formula & functional & total magnetic moment per atom [μB/atom] \\
\hline
hedenbergite (CaFeSi$_2$O$_6$) & RPBE & 0.4 \\